First-principles data

MN15 run on SnSO (space group Imma) (remark: doubtful: it includes the strain energy of another functional's geometry) finished: excess enthalpy over a mechanical mixture of Fd-3m SnS2 and Fd-3m SnO2 = 13.37 meV per atom